{"formula": "W2GeAs3", "sg": "P-4m2, no. 115", "xc": "r2SCAN", "net magnetic moment [μB/atom]": 0.2}
{"formula": "UO2F2", "sg": "R-3m", "xc": "HSE06+D3", "net magnetic moment [μB/atom]": 0.0}
{"formula": "Bi4Al7CrO18", "sg": "P2", "xc": "r2SCAN", "net magnetic moment [μB/atom]": 0.0}
{"formula": "Ag2ZnGeTe4", "sg": "I-4, no. 82", "xc": "r²SCAN+rVV10", "net magnetic moment [μB/atom]": 0.0}
{"formula": "velikite (Cu2HgSnS4)", "xc": "r²SCAN+rVV10", "net magnetic moment [μB/atom]": 0.0}
{"formula": "InAlN2", "sg": "Pna21", "xc": "r²SCAN+rVV10", "net magnetic moment [μB/atom]": 0.0}
{"formula": "KGa3", "sg": "I-4m2", "xc": "r²SCAN+rVV10", "net magnetic moment [μB/atom]": 0.0}
{"formula": "CuAlTeSe", "sg": "Cc, no. 9", "xc": "r²SCAN+rVV10", "net magnetic moment [μB/atom]": 0.0}
{"formula": "MgZr2", "sg": "R-3m, no. 166", "xc": "r2SCAN", "net magnetic moment [μB/atom]": 0.0}
{"formula": "Fe3(P2O7)2", "sg": "P21/c, no. 14", "xc": "r²SCAN+U", "net magnetic moment [μB/atom]": 0.0}
{"formula": "RbF3", "sg": "P212121, no. 19", "xc": "r2SCAN", "net magnetic moment [μB/atom]": 0.0}
{"formula": "Ba2Sc2O5", "sg": "Pbam", "xc": "PBE0", "net magnetic moment [μB/atom]": 0.0}
{"formula": "Pb2CdTeO6", "sg": "C2/c, no. 15", "xc": "r2SCAN", "net magnetic moment [μB/atom]": 0.0}
{"formula": "BiScTe3", "sg": "R3m", "xc": "HSE06", "net magnetic moment [μB/atom]": 0.0}
{"formula": "La2Y3Ge4", "sg": "P21/c, no. 14", "xc": "r²SCAN+rVV10", "remark": "the magnetic order is undecided", "net magnetic moment [μB/atom]": 0.0}
{"formula": "CsAsCl4", "sg": "P21, no. 4", "xc": "r²SCAN+rVV10", "net magnetic moment [μB/atom]": 0.0}
{"formula": "Ca2(O2)F2", "sg": "C2/m, no. 12", "xc": "r2SCAN", "net magnetic moment [μB/atom]": 0.0}
{"formula": "Cu2MnTi3Se8", "sg": "R-3m, no. 166", "xc": "r2SCAN", "net magnetic moment [μB/atom]": 0.4}
{"formula": "ScZr2N3", "sg": "P-3m1, no. 164", "xc": "r2SCAN", "net magnetic moment [μB/atom]": 0.0}
{"formula": "SrMg2Ga2N4", "sg": "Cm", "xc": "r²SCANh", "net magnetic moment [μB/atom]": 0.0}
{"formula": "ZrTi2Ge", "sg": "Cmcm, no. 63", "xc": "r2SCAN", "net magnetic moment [μB/atom]": 0.0}
{"formula": "Sr2CoO4", "sg": "I4/mmm", "xc": "r2SCAN", "remark": "the magnetic order is undecided", "net magnetic moment [μB/atom]": 0.3}
{"formula": "C14 TaCr2", "xc": "r2SCAN", "net magnetic moment [μB/atom]": 0.0}
{"formula": "Zr3Sn", "sg": "Pm-3m, no. 221", "xc": "r2SCAN", "net magnetic moment [μB/atom]": 0.0}